SiC (F$\bar{4}$3m, No. 216), in compression along [111], other stresses relaxed | r2SCAN meta-GGA | interatomic distance of the most elongated Si-C neighbor pair at 10% strain in compression 1.865 angstrom | interatomic distance of the most elongated Si-C neighbor pair at 12% strain in compression 1.863 angstrom | interatomic distance of the most elongated Si-C neighbor pair at 14% strain in compression 1.863 angstrom | interatomic distance of the most elongated Si-C neighbor pair at 16% strain in compression 1.863 angstrom | interatomic distance of the most elongated Si-C neighbor pair at 18% strain in compression 1.865 angstrom | interatomic distance of the most elongated Si-C neighbor pair at 20% strain in compression 1.869 angstrom